Simulation summary

formula	system	theory	remark	result
the reaction Ru(acac)3* → Ru(CH3C(O)CHC(CH2)O)(acac)2* + H* on Ru(0001) precovered with 3.8 NH per nm²	1.59 nm² cell, acac: acetylacetonate	harmonic transition-state theory on optB88-vdW//rev-vdW-DF2	the same calculation in rev-vdW-DF2 missed its lab check on clean surfaces' barriers; may be too fast, as any rise to the separated fragments isn't counted	log10(k$_f$/s⁻¹) at 200 °C 12.0; log10(k$_f$/s⁻¹) at 300 °C 12.2; log10(k$_f$/s⁻¹) at 400 °C 12.4
the reaction RhH(CO)2* → RhH(CO)* + CO* on Rh(111)	-	optB88-vdW//rev-vdW-DF2	the same calculation in rev-vdW-DF2 missed its lab check	reaction barrier measured from the adsorbed reactant 0.21 eV